Calculated properties

We ran TASK on Ba4Au2AsP [P2/m] (remark: doubtful) and found that its hole effective mass mh* harmonically averaged over directions is 1.094 mₑ.
We ran HSE on tetragonal LaIr2Ga2 [P4/nmm, #129] and found that its calculated band gap Eg is 0.0 eV.